Calculated properties

## ZrSiTe (space group No. 129)
r2SCAN meta-GGA results
magnetic moment: 0.00 μB per atom

## NiAs-type RhTe
r2SCAN meta-GGA results
magnetic moment: 0.00 μB per atom

## CsSrBrCl2 (space group No. 140)
r²SCAN+rVV10 results
calculated band gap: 5.64 eV

## AuSiSb (space group No. 160)
G₀W₀@r²SCAN (with r²SCAN's spin-orbit coupling added) results
calculated least direct gap by G0W0 with spin-orbit coupling: 2.51 eV
calculated excess of the least direct gap over the band gap by G0W0 with spin-orbit coupling: 1.50 eV

## Cd2SnSe4 (space group No. 82)
r²SCAN+rVV10 results
volume: 28.2 Å³ per atom

## Li3Ti2O5 (space group No. 12), wavelength: 633, thickness: 200
PBEsol, from the optical spectrum results
plasma energy of the free electrons: 2.61 eV

## Tl2Ta3S6 (space group No. 155)
r²SCAN+rVV10 results
width of the hyperbolic range of photon energy: 0.33 eV
chroma C*: 10
lightness L*: 59
redness a*: 0.00
yellowness b*: -10
least plasma energy over polarisations: 0.25 eV

## wulfenite (PbMoO4) (space group I41/a)
r2SCAN meta-GGA results
hole mass in the heaviest direction: 3.64 mₑ
holes' distance to the next band at their edge: 0.61 eV
electrons' least distance to the next band, among the states near their edge: 0.44 eV
holes' least distance to the next band, among the states near their edge: 0.20 eV

## AlPS4 (space group No. 112)
HSE06 hybrid DFT results
calculated band gap: 3.78 eV

## RbReSiN4 (space group P63)
r2SCAN meta-GGA results
magnetic moment: 0.00 μB per atom

## RbBiSbF7 (space group No. 31)
r2SCAN meta-GGA results
formation energy: -2.65 eV per atom

## SrSnBi2 (space group P4/mmm)
r2SCAN meta-GGA results
width of the hyperbolic range of photon energy: 0.00 eV
chroma C*: 5
lightness L*: 90
redness a*: -1
yellowness b*: 4
least plasma energy over polarisations: 6.03 eV